Computed values

| formula | space group | case | functional | mean outward displacement of first-shell atoms from the defect site [angstrom] | max. displacement of host atoms [angstrom] |
|---|---|---|---|---|---|
| Zr2As3Se | No. 99 | neutral As vacancy (5-fold site), 24-atom simulation cell | PBEsol | 0.067 | 0.087 |
| Hf3CN2 | No. 164 | neutral antisite C on the N sublattice, in-plane biaxial strain of +0.8%, (0001) orientation (pseudocubic {111}), 24-atom simulation cell | PBE | -0.016 | 0.021 |
| ordered Hf0.75Zr0.25N | No. 65 | neutral Hf vacancy (site 1 of 2), 32-atom simulation cell | PBE | 0.088 | 0.103 |
| ordered Si0.125Ge0.875 | No. 25 | neutral Ge vacancy (site 5 of 5), 32-atom simulation cell | PBE | -0.187 | 0.325 |
| α-tellurium(IV) oxide | - | neutral O vacancy, 24-atom simulation cell | r²SCAN | -0.118 | 0.246 |
| NbWSSe3 | No. 156 | neutral Se vacancy (site 1 of 3), 24-atom simulation cell | rev-vdW-DF2 | 0.148 | 0.371 |
| ordered W0.5Mo0.5SSe | No. 1 | neutral S vacancy (site 3 of 4), 24-atom simulation cell | r2SCAN+D3(BJ) | -0.043 | 0.069 |
| TaSi3C4 | P3m1 | neutral Ta vacancy, 32-atom cell | PBE | 0.069 | 0.181 |
| Ba4As3 | I-43d | neutral Ba vacancy, 28-atom cell | PBEsol | 0.001 | 0.520 |
| Na2NBr | No. 187 | neutral Na vacancy (next to 3 Br, 3 N and 3 Na), 32-atom simulation cell | PBEsol | -0.127 | 0.645 |
| Hf2ZrTiN4 | P2/m | neutral Ti vacancy, 32-atom cell | PBEsol | 0.099 | 0.121 |
| VNb2TaO8 | No. 35 | neutral O vacancy (site 2 of 4), 24-atom simulation cell | r²SCAN | -0.089 | 0.160 |